Simulation summary

When a Ga atom (bonded to 4 O; 2.65 Å from the defect) at an O vacancy holding one H (charge -1; as H on metal; the missing O was bonded to 3 Ga; nearest metals Ga at 1.6 Å, Ga at 1.6 Å, Ga at 2.1 Å, Ga at 3.3 Å and Ga at 3.4 Å) in Ga₂O₃ in the amorphous phase is calculated with r2SCAN meta-GGA (remark: such values missed their lab check; a learned potential made the glass; metals trap two of the electrons, and in HSE06 such forms are almost never as stable as charge +1), the ⁷¹Ga C_Q is -12.6 MHz and the asymmetry ηQ of the quadrupole coupling tensor is 0.53.
We ran HSE06 on r²SCAN geometries on a Ga atom (bonded to 4 O; 3.72 Å from the defect) at an O vacancy (charge +2; the missing O was bonded to 2 In and 2 Zn; nearest metals In at 2.4 Å, Zn at 2.4 Å, In at 2.4 Å, Zn at 2.5 Å and Zn at 3.2 Å) in amorphous InGaZnO₄ quenched at 270 K/ps (remark: such values missed their lab check; a learned potential made the glass) and found that its ⁷¹Ga C_Q is 19.2 MHz.
We ran HSE06 on r²SCAN geometries on a Ga atom (bonded to 5 O; 2.99 Å from the defect) at interstitial H (charge -1; as H on metal; nearest metals Ga at 1.6 Å, In at 2.2 Å, Ga at 3.0 Å, Zn at 3.0 Å and Ga at 3.3 Å) in amorphous In-Ga-Zn oxide (In:Ga:Zn = 2:3:1) (remark: such values missed their lab check; a learned potential made the glass; usually not the lowest form at this charge; includes a lasting rearrangement of the glass) and found that its ⁷¹Ga C_Q is 11.9 MHz.
We ran HSE06 on r²SCAN geometries on a Ga atom (bonded to 5 O; 3.97 Å from the defect) at interstitial H (charge -1; as a hydroxyl; nearest metals Zn at 2.3 Å, Zn at 2.5 Å, In at 2.5 Å, In at 2.8 Å and Ga at 3.0 Å) in amorphous In-Ga-Zn oxide (In:Ga:Zn = 3:1:1) (remark: such values missed their lab check; a learned potential made the glass; metals trap two of the electrons, and in HSE06 such forms are almost never as stable as charge +1; includes a lasting rearrangement of the glass) and found that its ⁷¹Ga C_Q is -18.1 MHz.
We ran LAK on r²SCAN geometries on a Ga atom (bonded to 5 O; 3.66 Å from the defect) at an O vacancy (charge 0; the missing O was bonded to 1 In, 1 Ga and 2 Zn; nearest metals In at 1.5 Å, Ga at 1.8 Å, Zn at 1.8 Å, Zn at 2.8 Å and Ga at 3.7 Å) in amorphous In-Ga-Zn oxide (In:Ga:Zn = 2:1:1) (remark: such values missed their lab check; a learned potential made the glass) and found that its ⁷¹Ga C_Q is 6.2 MHz.
When a Ga atom (bonded to 5 O at 1.88 to 2.02 Å) in In-Ga-Zn oxide (amorphous, 2:2:1 metal atomic ratio) (melt-quench model no. 5, without defects) is calculated with r2SCAN meta-GGA (remark: such values missed their lab check; a learned potential made the glass), the ⁷¹Ga C_Q is -10.8 MHz and the asymmetry ηQ of the quadrupole coupling tensor is 0.60.
When a Ga atom (bonded to 4 O at 1.84 to 1.89 Å) (the higher in coupling of 2 such) in amorphous In-Ga oxide (In:Ga = 1:5) (defect-free, quenched sample 1) is calculated with LAK on r²SCAN geometries (remark: such values missed their lab check; a learned potential made the glass), the ⁷¹Ga C_Q is 9.9 MHz.
We ran LAK on r²SCAN geometries on a Ga atom (bonded to 4 O; 3.58 Å from the defect) at an O vacancy holding one H (charge +1; as H on metal; the missing O was bonded to 1 In, 1 Ga and 2 Zn; nearest metals Ga at 1.7 Å, Zn at 2.1 Å, Zn at 2.3 Å, In at 2.8 Å and Ga at 3.5 Å) in amorphous In-Ga-Zn oxide (In:Ga:Zn = 1:3:2) (remark: such values missed their lab check; a learned potential made the glass) and found that its ⁷¹Ga C_Q is 8.5 MHz.
When a Ga atom (bonded to 5 O at 1.91 to 2.09 Å) in amorphous In-Ga-Zn oxide (In:Ga:Zn = 2:1:2) (defect-free, quenched sample 1) is calculated with HSE06 on r²SCAN geometries (remark: such values missed their lab check; a learned potential made the glass), the ⁷¹Ga C_Q is -16.2 MHz.
We ran HSE06 on r²SCAN geometries on a Ga atom (bonded to 4 O at 1.84 to 1.91 Å) in In-Ga-Zn oxide (amorphous, 1:1:2 metal atomic ratio) (melt-quench model no. 6, without defects) (remark: such values missed their lab check; a learned potential made the glass) and found that its ⁷¹Ga C_Q is 6.4 MHz.
We ran HSE06 on r²SCAN geometries on a Ga atom (bonded to 4 O at 1.80 to 1.87 Å) (the highest in coupling of 3 such) in amorphous Ga-Zn oxide (Ga:Zn = 1:2) (defect-free, quenched sample 2) (remark: such values missed their lab check; a learned potential made the glass; the sign means little, as η is near 1) and found that its ⁷¹Ga C_Q is 17.9 MHz.
We ran r2SCAN meta-GGA on a Ga atom (bonded to 4 O; 3.87 Å from the defect) at an O vacancy holding one H (charge +1; as H on metal; the missing O was bonded to 4 In; nearest metals In at 2.1 Å, In at 2.3 Å, In at 2.3 Å, In at 2.5 Å and Ga at 3.5 Å) in amorphous In-Ga-Zn oxide (In:Ga:Zn = 3:1:2) (remark: such values missed their lab check; a learned potential made the glass) and found that its ⁷¹Ga C_Q is 12.2 MHz and its asymmetry ηQ of the quadrupole coupling tensor is 0.44.
We ran r²SCAN with semicore states on a Ga atom (bonded to 5 O at 1.85 to 2.05 Å) in amorphous Ga-Zn mixed oxide with a molar Ga-to-Zn ratio of 5:1 (melt-quench model no. 1, without defects) (remark: such values missed their lab check; a learned potential made the glass) and found that its ⁷¹Ga C_Q is -10.5 MHz.
We ran HSE06 on r²SCAN geometries on a Ga atom (bonded to 4 O; 3.26 Å from the defect) at interstitial H (charge -1; as a hydroxyl; nearest metals Ga at 2.4 Å, Zn at 2.4 Å, Ga at 2.7 Å, Ga at 2.8 Å and Ga at 2.8 Å) in amorphous Ga-Zn mixed oxide with a molar Ga-to-Zn ratio of 1:1 (remark: such values missed their lab check; a learned potential made the glass; metals trap two of the electrons, and in HSE06 such forms are almost never as stable as charge +1; includes a lasting rearrangement of the glass) and found that its ⁷¹Ga C_Q is 12.7 MHz.
When a Ga atom (bonded to 4 O; 3.25 Å from the defect) at interstitial H (charge -1; as a hydroxyl; nearest metals Zn at 2.6 Å, Zn at 2.6 Å, Zn at 2.6 Å, Zn at 2.7 Å and Zn at 2.7 Å) in amorphous Ga-Zn mixed oxide with a molar Ga-to-Zn ratio of 2:1 is calculated with HSE06 on r²SCAN geometries (remark: such values missed their lab check; a learned potential made the glass; metals trap two of the electrons, and in HSE06 such forms are almost never as stable as charge +1; includes a lasting rearrangement of the glass), the ⁷¹Ga C_Q is 16.3 MHz.
We ran HSE06 on r²SCAN geometries on a Ga atom (bonded to 5 O; 2.99 Å from the defect) at an O vacancy holding two H (charge 0; as two H on metals; the missing O was bonded to 1 Ga and 3 Zn; nearest metals Zn at 1.7 Å, Zn at 1.9 Å, Zn at 1.9 Å, Ga at 2.4 Å and In at 3.5 Å) in In-Ga-Zn oxide (amorphous, 1:2:1 metal atomic ratio) (remark: such values missed their lab check; a learned potential made the glass; includes a lasting rearrangement of the glass) and found that its ⁷¹Ga C_Q is 14.5 MHz.
We ran r²SCAN with semicore states on a Ga atom (bonded to 4 O at 1.80 to 1.89 Å) (the lower in coupling of 2 such) in amorphous In-Ga oxide (In:Ga = 2:1) (defect-free, quenched sample 1) (remark: such values missed their lab check; a learned potential made the glass; the sign means little, as η is near 1) and found that its ⁷¹Ga C_Q is 19.8 MHz.
When a Ga atom (bonded to 4 O and 1 H; to 4 O without the defect; 2.04 Å from the defect) at interstitial H (charge -1; as H on metal; nearest metals In at 1.8 Å, Ga at 2.0 Å, Ga at 2.6 Å, Zn at 2.8 Å and In at 3.4 Å) in amorphous In-Ga-Zn oxide (In:Ga:Zn = 5:1:3) is calculated with LAK on r²SCAN geometries (remark: such values missed their lab check; a learned potential made the glass; usually not the lowest form at this charge), the ⁷¹Ga C_Q is 14.2 MHz.
When a Ga atom (bonded to 4 O; to 5 O without the defect; 2.79 Å from the defect) at an O vacancy (charge +2; the missing O was bonded to 2 In and 2 Ga; nearest metals Ga at 2.2 Å, In at 2.3 Å, In at 2.5 Å, Ga at 2.8 Å and Zn at 3.3 Å) in In-Ga-Zn oxide (amorphous, 4:1:1 metal atomic ratio) is calculated with HSE06 on r²SCAN geometries (remark: such values missed their lab check; a learned potential made the glass; includes a lasting rearrangement of the glass), the ⁷¹Ga C_Q is 24.0 MHz.